Calculated properties

Q: What does r2SCAN give for ordered BaSe0.5S2.5 (C2, no. 5) (remark: doubtful: the cell and its end members may not have kept one structure)?
A: The mixing energy relative to BaS3 and BaSe3 in the Aea2 structure is -4.332 meV atom⁻¹.

Q: What does HSE06 give for ordered BaSe2.5S0.5 (C2, no. 5) (remark: doubtful: it includes the strain energy of another functional's geometry)?
A: The mixing energy relative to BaS3 and BaSe3 in the Aea2 structure is 22.51 meV atom⁻¹.